- N substituting for O near the interface of SiO2 on Si3N4, 2-coordinated site (all Si) in amorphous Si3N4, 0.3 Å away from interface 2: HISS (remark: one site in one model; shallow levels aren't counted) stable charge with the Fermi level at the VBM of amorphous Si3N4 1 e, stable charge with the Fermi level at the CBM of amorphous Si3N4 -1 e